Simulation summary

CH2CHCH(CH2)O_ads on rhodium (100)
functional: rev-vdW-DF2
closest C(ads)–Rh(surf) contact: 2.09 Å
closest O(ads)–Rh(surf) contact: 2.07 Å
largest C-C bond length inside the adsorbate: 1.52 Å
length of the C–O bond in the adsorbed state: 1.46 Å